## α-cristobalite SiO$_{2}$ (101) slab, OCH$_{3}$ coverage 4.9 nm⁻², etch step (*O)3Si(OCH3) + H2O(g) → (*O)2Si(OCH3)(OH) + *OH (H2O breaking the Si-O back bond), 1.63 nm² surface cell
HSE06-D3(BJ)//r2SCAN+rVV10 with a ωB97M-V cluster correction results
remark: r2SCAN+rVV10 missed its lab check on barriers
intrinsic activation barrier (referenced to the adsorbed reactants): 1.83 eV
ΔE‡ measured from the separated reactants: 1.45 eV
E$_{a}$ (reverse): 1.13 eV